compound; case; theory; remark; Ru-H bond distance [Å]; d_min(Ru–Ru) [Å]; largest bond length d(Ru–Ru) [Å]; Ru–Si(ads) bond length [Å]
bare Ru(0001); "surface Ru atom (bonded to H and 9 Ru, and to Si of the adsorbate; 0.1 Å above the adsorbate-free surface's top heavy atom; one of 2 alike) beside reacted SiH2(NHtBu)2 (split into C8H21N2Si (on Ru) and H (on Ru)), coverage 0.63 per nm²"; r²SCAN+rVV10; other products may be lower; 1.81; 2.64; 2.79; 2.35